Calculated properties

Ge₂N₂O (Cc) was studied in DFT-PBEsol, where its lattice constant a equals 9.888 Å, its lattice constant b equals 5.433 Å, its lattice constant c equals 5.935 Å, its density equals 4.670 g/cm³, its mean distance to the nearest neighbour equals 1.814 Å and its β of the conventional cell equals 122.4 °. Within PBE+D3(BJ), In₄TeSeS₂ (P3m1) is found to have a lattice constant a of 4.031 Å, a lattice constant c of 16.50 Å, a density of 5.220 g/cm³ and a mean distance to the nearest neighbour of 2.649 Å. Within DFT-PBE, cubic SrZrO₃ (at 5 GPa) is found to have a lattice constant a of 4.130 Å, a density of 5.348 g/cm³, a mean distance to the nearest neighbour of 2.236 Å and a mean distance from the Zr site to its 6 nearest neighbours of 2.065 Å. In experiments on SrZrO3 (cubic perovskite, Pm-3m) at ambient pressure, a = 4.154 Å (high-temperature phase, stable above 1360 K) and the density is 5.48 g/cm³ (pycnometry). MgZn₅O₆ (Cm) (+2.4% uniaxial strain along [001]) was studied in DFT-PBE, where its lattice constant a equals 11.91 Å, its lattice constant b equals 3.269 Å, its lattice constant c equals 7.948 Å, its density equals 4.972 g/cm³, its mean distance to the nearest neighbour equals 2.001 Å and its shortest distance from O to its first shell of neighbours equals 1.985 Å. Within DFT-PBEsol, PbSi₂C₃ (P6₃mc) (-1.5% biaxial strain in the (11-20) plane) is found to have a lattice constant a of 3.245 Å, a lattice constant c of 16.13 Å, a density of 6.685 g/cm³, a mean distance to the nearest neighbour of 1.908 Å, a shortest distance from Si to its first shell of neighbours of 1.821 Å and a longest distance from Si to its first shell of neighbours of 1.980 Å. Sn₃Ge₃Si₆N₁₆ (P1) (-2.25% biaxial strain in the (010) plane) was studied in DFT (r2SCAN), where its lattice constant a equals 5.841 Å, its lattice constant b equals 8.201 Å, its lattice constant c equals 7.962 Å, its density equals 4.798 g/cm³, its mean distance to the nearest neighbour equals 1.751 Å and its longest distance from Ge to its first shell of neighbours equals 1.912 Å. Within DFT-PBEsol, HfZrTiN₃ (P3m1) (+0.75% biaxial strain in the (0001) plane) is found to have a lattice constant a of 3.160 Å, a lattice constant c of 7.588 Å, a density of 9.097 g/cm³, a mean distance to the nearest neighbour of 2.197 Å, a shortest distance from Ti to its first shell of neighbours of 2.149 Å and a longest distance from Ti to its first shell of neighbours of 2.194 Å. Hf₄ZrTa₅Si₆ (P3) was studied in DFT-PBEsol, where its lattice constant a equals 7.674 Å, its lattice constant c equals 5.320 Å, its density equals 11.49 g/cm³, its mean distance to the nearest neighbour equals 2.644 Å, its shortest distance from Ta to its first shell of neighbours equals 2.625 Å and its longest distance from Ta to its first shell of neighbours equals 2.945 Å. Within DFT-PBEsol, Na₂LaNdO₄ (I4̄m2) (+3% uniaxial strain along [110]) is found to have a lattice constant a of 4.791 Å, a lattice constant c of 10.86 Å, a density of 5.239 g/cm³, a mean distance to the nearest neighbour of 2.387 Å, a shortest distance from O to its first shell of neighbours of 2.336 Å and a longest distance from O to its first shell of neighbours of 2.425 Å. Within DFT-PBE, ordered Ta₀.₅Nb₀.₅N (P3m1) is found to have a lattice constant a of 3.169 Å, a lattice constant c of 18.19 Å, a density of 9.506 g/cm³ and a mean distance to the nearest neighbour of 1.982 Å. Ru₇Co (P4/mmm) (+0.8% uniaxial strain along [001]) was studied in DFT-PBEsol, where its lattice constant a equals 5.265 Å, its lattice constant c equals 3.759 Å, its density equals 12.21 g/cm³, its mean distance to the nearest neighbour equals 2.609 Å, its shortest distance from Ru to its first shell of neighbours equals 2.588 Å and its longest distance from Ru to its first shell of neighbours equals 2.676 Å. In₄Al₂As₅Sb (Cm) was studied in DFT (r2SCAN), where its lattice constant a equals 14.13 Å, its lattice constant b equals 4.277 Å, its lattice constant c equals 12.09 Å, its density equals 5.078 g/cm³, its mean distance to the nearest neighbour equals 2.538 Å and its β of the conventional cell equals 115.3 °.